compound & symmetry & case & method & remark & result \\
\hline
Ge-I & - & sulfur-vacancy pair (SGe–VGe), at the measured lattice, charge +1, spin 1/2, about Cs symmetry, nucleus: Ge with 4 Ge at 2.44 to 2.48 Å, 5.85 Å from the atom with the most spin, mean of 2 alike & hybrid DFT (HSE06) & probably depends on the cell's size; sensitive to the k-mesh & net spin on the atom (in its Voronoi cell) 0.038 electrons; net s spin on the atom (in its PAW sphere) 0.004 electrons; net p spin on the atom (in its PAW sphere) 0.021 electrons \\
4H-SiC & P63mc & S on C's site next to Ti on Si's site, 4H polytype, charge 0, spin 1, on the quasi-cubic site of C and the quasi-cubic site of Si, about C3v symmetry, nucleus: Si with 4 C at 1.83 to 1.94 Å, 2.71 Å from the atom with the most spin, mean of 3 alike & r2SCAN on HSE06 geometries & - & net spin on the atom (in its Voronoi cell) 0.032 electrons \\
monoclinic HfO$_{2}$ & - & tungsten-vacancy pair (WHf–VO), charge -1, spin 3/2, on the O site with 3 Hf at a mean 2.08 Å, about C1 symmetry, nucleus: Hf with 6 O at 2.04 to 2.25 Å, 2.95 Å from the atom with the most spin & DD-PBE0 on HSE06 geometries & - & net spin on the atom (in its Voronoi cell) 0.052 electrons \\
β-N$_{4}$Si$_{3}$ & - & substitutional iridium impurity at the silicon site (IrSi), charge -1, spin 1, about Cs symmetry, nucleus: Si with 4 N at 1.67 to 1.79 Å, 2.8 Å from the atom with the most spin & DD-PBE0 on HSE06 geometries & the ground state is unsure & net spin on the atom (in its Voronoi cell) 0.004 electrons \\